ZrHg2 in P4/mmm, (111) surface
functional: DFT (r2SCAN)
E_vac − E_F: 3.58 eV

MgBeS2 in I-42d
functional: DFT (r2SCAN)
electronic contribution to the dielectric constant from r2SCAN: 4.36